With DFT-r2SCAN, we obtain for an O atom (bonded to 3 In; 2.57 Å from the defect) at an O vacancy holding two H (charge 0; as two H on metals; the missing O was bonded to 3 In and 1 Ga; nearest metals Ga at 1.8 Å, In at 2.3 Å, In at 2.4 Å, In at 2.5 Å and In at 3.6 Å) in a-In–Ga–Zn–O with cation ratio In:Ga:Zn = 10:1:1 (remark: not checked against measurements; a learned potential made the glass; includes a lasting rearrangement of the glass; with the core hole its sign may differ) an initial-state oxygen 1s core-electron binding energy minus its mean value in the film without defects of -0.19 eV and an initial-state oxygen 1s core-electron binding energy minus that of the same atom without the defect of -0.02 eV.

With DFT-r2SCAN, we obtain for an O atom (bonded to 4 In; 2.51 Å from the defect) at interstitial H (charge -1; as H on metal; nearest metals In at 1.9 Å, In at 2.2 Å, In at 2.7 Å, In at 2.8 Å and Ga at 2.9 Å) in a-In–Ga–Zn–O with cation ratio In:Ga:Zn = 3:2:1 (remark: not checked against measurements; a learned potential made the glass; usually not the lowest form at this charge; without the cell's charged background, about 0.2 eV higher per unit of positive charge; with the core hole its sign may differ) an initial-state oxygen 1s core-electron binding energy minus its mean value in the film without defects of 0.58 eV and an initial-state oxygen 1s core-electron binding energy minus that of the same atom without the defect of 0.11 eV.